Computed values

- α-gallium(III) nitride, complex formed by a S-for-N substitution and a N vacancy (SN–VN), charge state +1, C1 symmetry: r2SCAN average distance between the defect S atom and 4 neighboring Ga atoms 2.280 angstrom, total magnetic moment (spin contribution) 1 Bohr magnetons